Ca2BiO2(AsO4) (space group Cmc21), Si on As's site by r2SCAN with HSE06 band edges (remark: further charges may be stable) -> no. of unpaired electrons for defect charge 0 1, no. of unpaired electrons for defect charge -1 0.00
O₆Sc₃Y (space group P2₁/m), scandium-site vacancy, Wyckoff position 2e at (0.45, 0.25, 0.33) by r2SCAN with HSE06 band edges (remark: further charges may be stable) -> no. of unpaired electrons for defect charge +1 0.00, no. of unpaired electrons for defect charge -1 0.00, no. of unpaired electrons for defect charge -2 1, no. of unpaired electrons for defect charge -3 0.00
Ca₂HfO₄ (space group Pbam), lithium atom occupying a calcium lattice site by r2SCAN with HSE06 band edges -> no. of unpaired electrons for defect charge +1 0.00, no. of unpaired electrons for defect charge 0 1, no. of unpaired electrons for defect charge -1 0.00
LaSbO₄ (lanthanum orthoantimonate) (space group P2₁/c), nitrogen atom occupying an oxygen lattice site, Wyckoff position 4e at (0.26, 0.56, 0.47) by r2SCAN with HSE06 band edges -> no. of unpaired electrons for defect charge +1 0.00, no. of unpaired electrons for defect charge 0 1, no. of unpaired electrons for defect charge -1 0.00
AuBaFS (space group Cmme), strontium atom occupying a gold lattice site by r2SCAN with HSE06 band edges (remark: further charges may be stable) -> no. of unpaired electrons for defect charge +1 0.00, no. of unpaired electrons for defect charge 0 1
Bi₂F₂O₉Rb₂Se₃ (space group Cm), chlorine atom occupying an oxygen lattice site, crystallographic site 4b, atomic coordinates (0.31, 0.22, 0.04) by r2SCAN with HSE06 band edges (remark: further charges may be stable) -> no. of unpaired electrons for defect charge +1 0.00, no. of unpaired electrons for defect charge 0 1, no. of unpaired electrons for defect charge -1 0.00
Li₅O₄Tl (space group P4₂/nmc), tin atom occupying a thallium lattice site by r2SCAN with HSE06 band edges (remark: further charges may be stable) -> no. of unpaired electrons for defect charge +1 0.00, no. of unpaired electrons for defect charge 0 1
Cu₆Se₈SnW (space group F4̄3m), tin-site vacancy by r2SCAN with HSE06 band edges -> no. of unpaired electrons for defect charge +2 0.00, no. of unpaired electrons for defect charge +1 1, no. of unpaired electrons for defect charge 0 0.00, no. of unpaired electrons for defect charge -2 2
BaCa₂MgO₈Si₂ (space group P3̄), silicon-site vacancy by r2SCAN with HSE06 band edges -> no. of unpaired electrons for defect charge -4 0.00
ordered In₀.₅Al₀.₅P (space group I4̄2d), tin atom occupying an indium lattice site by r2SCAN with HSE06 band edges (remark: further charges may be stable) -> no. of unpaired electrons for defect charge +1 0.00, no. of unpaired electrons for defect charge 0 1
sinoite (disilicon dinitride oxide), fluorine atom occupying a nitrogen lattice site by r2SCAN with HSE06 band edges -> no. of unpaired electrons for defect charge +2 0.00, no. of unpaired electrons for defect charge 0 0.00, no. of unpaired electrons for defect charge -1 1, no. of unpaired electrons for defect charge -2 0.00
ordered W₀.₅Mo₀.₅S₂ (space group P3̄m1), ytterbium atom occupying a tungsten lattice site by r2SCAN+rVV10 with HSE06 band edges (remark: further charges may be stable) -> no. of unpaired electrons for defect charge 0 2, no. of unpaired electrons for defect charge -1 1, no. of unpaired electrons for defect charge -2 0.00